DFT results

1. Co on Cu(111)-supported pseudomorphic bilayer Rh (one adatom): PBEsol (remark: not checked against measurements; a lower route may have been missed; probably depends on the cell's size; the added element's arrangement is assumed) hopping diffusion barrier in the second easiest direction 0.525 eV, barrier for exchange with a surface atom 0.874 eV
2. O adatom on bare InP(110): r2SCAN+rVV10 (remark: this method missed its lab check on barriers) hopping diffusion barrier in the second easiest direction 2.220 eV
3. a single H adatom on bare monoclinic ZrO2(-111): rev-vdW-DF2 (remark: the same calculation in r2SCAN+rVV10 missed its lab check on barriers; it may desorb before it hops; the saddle lies beneath the surface) hopping diffusion barrier in the second easiest direction 1.825 eV